layered hexagonal phase of ZnS with a magnesium cation fraction of 50%, constrained to stay flat (zero stress, one Zn₂₄Mg₂₄S₄₈ special quasirandom structure (SQS)) was studied in r²SCAN+rVV10, where its mean Bader charge of Zn equals 1.01 e, its mean Bader charge of Mg equals 1.69 e and its mean Bader charge of S equals -1.35 e.
Within r²SCAN+rVV10, layered hexagonal (held flat) ZnO with Li on 25% of the cation sites and Al on 25% of the cation sites (stress-free, one quasi-random Zn24Li12Al12O48 cell) is found to have a mean Bader charge of Zn of 1.31 e, a mean Bader charge of Li of 0.89 e, a mean Bader charge of Al of 2.58 e and a mean Bader charge of O of -1.52 e.